We ran DFT (r2SCAN) on tantalum diffusion by exchange with a vacancy in molybdenum nitride (Mo2N) (I4_1/amd, tetragonal) (on Mo's site, paired with a vacancy of Mo, rich limits set by the pure elements or spontaneous vacancies, ignoring other compounds) (remark: this method missed its lab check; the host's order may not be its lowest; the perfect host can distort, which makes this less sure; a lower path may be missing; diffusion in real samples may be far faster) and found that its Q with thermal equilibrium vacancies (Mo-rich limit) is 2.66 eV and its Q with thermal equilibrium vacancies (N-rich limit) is 2.64 eV. We ran RPBE on r²SCAN geometries on zinc diffusion by exchange with a vacancy in NiAl intermetallic (Pm-3m, cubic) (on Ni's site, paired with a vacancy of Ni, rich limits set by the pure elements or spontaneous vacancies, ignoring other compounds) (remark: the same calculation in r2SCAN missed its lab check; an upper bound; diffusion in real samples may be far faster) and found that its Q with thermal equilibrium vacancies (Ni-rich limit) is 3.45 eV and its Q with thermal equilibrium vacancies (Al-rich limit) is 2.41 eV.